Simulation summary

crystal & space group & system & theory & remark & result \\
\hline
Nb substituted at the Hf position in non-crystalline Hf$_{41}$Si$_{11}$N$_{48}$ & - & mean over sites & r2SCAN meta-GGA & not checked against measurements; a learned potential made the glass & substitution energy relative to bulk Nb and bulk Hf 1.41 eV \\
wurtzite AlN & - & nitrogen vacancy defect adjacent to aluminum-site magnesium (VN–MgAl), charge +1, spin 1/2, about Cs symmetry, nucleus: N with 4 Al at 1.84 to 1.92 Å, 1.84 Å from the atom with the most spin, mean of 2 alike & r2SCAN on HSE06 geometries & - & ¹⁴N nuclear quadrupole coupling constant 0.36 MHz; net spin within the atom's Voronoi cell 0.026 electrons \\
rearranged form of amorphous InGaZnO4 with OH, then modified (added HCl: 6.9 per nm²) & - & recoil ejection of ZnCl2 from the surface, kick along the outward normal to the group ZnCl2 as a whole, which has 2 Zn-Cl bonds to the surface and whose Zn lies 2.13 Å below the highest atom, 1.16 nm² cell at 0 K & r2SCAN meta-GGA & a learned potential made the glass & pre-kick mean Zn-Cl bond length to the surface 2.38 Å; mean Zn-Cl bond length within the group before the kick 2.21 Å; initial net Bader charge of the group -0.15 e; Bader charge on the kicked Zn atom before the kick 1.15 e; mean partial charge from Bader analysis on the chlorine attached to it before momentum transfer -0.64 e \\
the reactant complex of the gas-phase ligand exchange Mo(CH3)3Cl2 + Al(CH3)3 → Mo(CH3)4Cl + Al(CH3)2Cl & - & doublet & ωB97M-V//ωB97X-D3(BJ) & not checked against measurements & H(298 K) − ΣH(free reactants, 298 K) -43.4 kJ mol⁻¹ \\
amorphous Ga-Zn-O with Ga:Zn = 5:1 & - & O atom (bonded to 3 Ga; 2.64 Å from the defect) at interstitial H (charge -1; as H on metal; nearest metals Ga at 1.6 Å, Ga at 2.1 Å, Ga at 2.5 Å, Ga at 3.0 Å and Ga at 3.7 Å) & HSE06 on r2SCAN geometries & such values missed their lab check; a learned potential made the glass; usually not the lowest form at this charge; includes a lasting rearrangement of the glass; the sign means little, as η is near 1 & ¹⁷O QCC (C_Q) -4.77 MHz \\
Mo3Si & Pm-3n & Cd migration by the vacancy mechanism, on Mo's site, paired with a vacancy of Mo & RPBE on r2SCAN geometries & not checked against measurements & solute–vacancy binding energy (positive = attractive) 1.62 eV \\
reaction Rh(MeCp)(chd)* → Rh(chd)* + (MeCp)* on Rh(211) precovered with 7.9 O per nm² & - & 1.78 nm² cell, chd: 1,3-cyclohexadiene & rev-vdW-DF2 & this method missed its lab check on clean surfaces' barriers; the layer rearranges into a higher form than its reference, and a lower one may exist & transition-state energy referenced to the vapour-phase reactant -0.94 eV \\
orthorhombic Hf0.5Zr0.5O2(100) on amorphous SiO2 & - & O atom (bonded to 1 Al at 1.74 Å and 1 Zr at 1.89 Å with an angle of 126°; bonded to the added Al; 0.5 Å into the orthorhombic Hf0.5Zr0.5O2 from the interface) at an O vacancy with 2 Al in place of Hf and Zr beside it (charge -2; 1.0 Å into the orthorhombic Hf0.5Zr0.5O2 from the interface) in a stack & PBEsol ΔSCF on HSE06 geometries & atoms' shifts narrowly missed their lab check; one small model of the interface; the alloy is an ordered stand-in & O 1s core-level binding energy shift, referenced to the mean line inside orthorhombic Hf$_{0.5}$Zr$_{0.5}$O$_2$ without the defect -1.09 eV; ground-state part of the O 1s core-level binding-energy shift vs. the average line in pristine orthorhombic Hf$_{0.5}$Zr$_{0.5}$O$_2$ -1.50 eV; final-state term of ΔE$_B$(O 1s) relative to the mean E$_B$ inside defect-free orthorhombic Hf$_{0.5}$Zr$_{0.5}$O$_2$ 0.41 eV \\
the reaction CH3CH(CH3)OH* → CH3C(CH3)OH* + H* on Ru(0001) precovered with 0.6 cymene per nm² & - & 1.59 nm² cell, cymene: p-cymene & optB88-vdW//rev-vdW-DF2 & the same calculation in rev-vdW-DF2 missed its lab check on clean surfaces' barriers; any barrier to entering the layer is left out & transition-state energy referenced to the vapour-phase reactant 0.00 eV \\
Ti5Si3 & P63/mcm & V migration by the interstitial mechanism & r2SCAN meta-GGA & - & m_V at the TS 1.90 Bohr magnetons; relaxation volume ΔV$_{rel}$ at the transition state 14.9 Å3; nearest vanadium-titanium distance at the transition state 2.34 Å; nearest vanadium-silicon distance at the transition state 2.95 Å \\
amorphous In-Ga-Zn oxide (In:Ga:Zn = 10:1:1) & - & O atom (bonded to 4 In; 3.60 Å from the defect) at an O vacancy (charge 0; the missing O was bonded to 4 In; nearest metals In at 1.5 Å, In at 1.9 Å, In at 2.4 Å, In at 2.6 Å and In at 3.7 Å) & r2SCAN meta-GGA & not checked against measurements; a learned potential made the glass; includes a lasting rearrangement of the glass; with the core hole its sign may differ & initial-state O 1s binding energy relative to the average for oxygen in the defect-free film 0.19 eV; initial-state ΔBE(O 1s) vs. the same atom without the defect 0.08 eV \\
low quartz (SiO$_2$) & - & oxygen-site nitrogen adjacent to oxygen-site carbon (NO–CO), in its lowest form at each charge & r2SCAN meta-GGA & depends on the cell's size; not checked against measurements & defect relaxation volume for q = 0 -13.1 Å3 \\
Be and Zr co-doped wurtzite GaN (25% and 25% of cation sites, respectively) & - & stress-free, one quasi-random Ga24Be12Zr12N48 cell, uniform polarization reversal through the layered hexagonal structure & r2SCAN+rVV10 & - & mean anion displacement relative to the cations 1.038 Å; Z* of an anion averaged over its travel -2.92 e \\
diamond cubic Si & Fd-3m & Au on Si's site next to B on Si's site, net spin 1 μB at charge +1 and 2 μB at charge 0 & HSE06 + one-dimensional multiphonon theory & the spin is unsure; from an extrapolated curve; such values missed their lab check badly, and real capture can be far faster & hole capture cross-section σ$_p$ at 300 K via direct multiphonon emission, defect charge q = 0 before capture 2.4e-15 cm²; hole capture cross-section σ$_p$ at 150 K via direct multiphonon emission, defect charge q = 0 before capture 9.1e-16 cm²; hole capture cross-section σ$_p$ at 450 K via direct multiphonon emission, defect charge q = 0 before capture 3.7e-15 cm²; hole capture coefficient C$_p$ at 300 K by direct multiphonon capture, initial charge state 0 3.7e-08 cm³/s; local Arrhenius activation energy of the cross-section for capturing a hole at charge 0, near 300 K 0.03 eV \\
H interstitial near the Si(001) interface with HfSiO$_4$ & - & 0.2 Å into the amorphous HfSiO4 from interface 1, the upper (001) face of Si against HfSiO4, bonded to 1 Si at charge +1, bonded to 1 Si at charge -1 & HISS & one site in one model; one charge is only metastable; not converged with the cell's size; its depth differs with its charge; the same calculation in HSE06 missed its lab check & E$_t$ − E$_v$ (+1/-1), Si 1.52 eV \\
gas-phase silylation reaction MoO$_2$I$_2$ + SiHCl$_3$ → MoO$_2$(SiCl$_3$)I + HI & - & - & CCSD(T)//ωB97X-D3(BJ) & not checked against measurements; its basis overbinds saddles with such heavy atoms, so the barrier is probably too low & singlet TS enthalpy relative to isolated reactants (T = 298 K) 164.3 kJ mol⁻¹ \\
hafnon (HfSiO$_4$) & - & hafnium-site titanium adjacent to oxygen-site fluorine (TiHf–FO), charge 0, spin 1/2, about Cs symmetry, nucleus: F with 1 Si at 1.65 Å and 1 Hf at 2.23 Å, part of the defect, 2.77 Å from the atom with the most spin & HSE06 hybrid DFT & - & net spin within the atom's Voronoi cell 0.017 electrons; l = 0 projected spin population in the atom's PAW sphere 0.001 electrons; local p-channel spin population (PAW-sphere projection) 0.005 electrons \\
rs-ZnO with 4.17% Y and 2.08% charge-compensating vacancies on the cation sites & - & stress-free, one quasi-random Zn45Y2O48 cell & r2SCAN+rVV10 & this method missed its lab check & total energy relative to the wurtzite structure 113.5 meV per formula unit \\
intermetallic IrAl & Pm$\bar{3}$m, no. 221 & I at a vacancy trap on the Al sublattice, I next to 8 Ir and 6 Al & r2SCAN meta-GGA & the real crystal is probably full of vacancies, unlike this ideal one & energy quantum of the softest of the three localised iodine vibrations with the host held fixed 16 meV; second-lowest of the three local vibrational mode energies of I (host atoms fixed) 16 meV; highest vibrational mode energy ħω of I (host atoms fixed) 21 meV \\
amorphous oxide with a metal composition of In:Ga:Zn = 3:1:1 & - & O atom (neighbours Ga at 1.90 Å (which has 5 O), Ga at 1.90 Å (4 O), In at 2.09 Å (4 O); 4.33 Å from the defect) at an O vacancy holding one H (charge 0; as H on metal; the missing O was bonded to 1 In and 3 Zn; nearest metals Zn at 2.0 Å, Zn at 2.0 Å, In at 2.2 Å, Zn at 2.8 Å and In at 3.0 Å) & LAK on r2SCAN geometries & not checked against measurements; a learned potential made the glass; it may ionize in a larger cell; this form is never the stable one in HSE06 & A$_{iso}$(¹⁷O) -72.4 MHz; smallest-magnitude principal value of the ¹⁷O hyperfine tensor -64.9 MHz; intermediate-magnitude ¹⁷O A-tensor principal component -65.1 MHz; ¹⁷O hyperfine coupling A$_{zz}$ (largest-magnitude principal value) -87.1 MHz \\
B1 MgO & - & oxygen vacancy defect adjacent to magnesium-site scandium (VO–ScMg), charge 0, spin 1/2, about C2v symmetry, nucleus: O with 6 Mg at 2.07 to 2.11 Å, 4.61 Å from the atom with the most spin, mean of 2 alike & DD-PBE0 on HSE06 geometries & - & isotropic ¹⁷O HFCC 4.24 MHz; axial component of the ¹⁷O hyperfine tensor, (A∥ − A$_{iso}$)/2 0.28 MHz; ¹⁷O quadrupolar coupling constant C$_Q$ -0.09 MHz; net spin within the atom's Voronoi cell -0.003 electrons \\
hafnium zirconium oxide (HfZrO$_4$) & P$\bar{1}$, no. 2 & zirconium-site potassium (KZr), an ordered alloy & r2SCAN with HSE06 band edges + a polaron self-interaction correction & a charge may not be stable; such peaks were too low in GaN & PL peak position for radiative electron capture by the -2 charge state 2.22 eV \\
hexagonal GaN & - & nitrogen-site fluorine adjacent to nitrogen-site arsenic (FN–AsN), net spin 1 μB at charge +1 and 0 μB at charge 0 & r2SCAN + one-dimensional multiphonon theory with HSE06 coupling & one charge is never the lowest (negative U); near or past the s-wave limit, so it only shows fast capture; such values missed their lab check badly, and real capture can be far faster & direct multiphonon electron capture cross-section at 300 K, charge state +1 1.1e-12 cm² \\
gas-phase dissociation GaCl2(OiPr) → GaCl2 + OiPr & - & - & CCSD(T)//ωB97X-D3(BJ) & not checked against measurements & BDE(0 K) 3.94 eV \\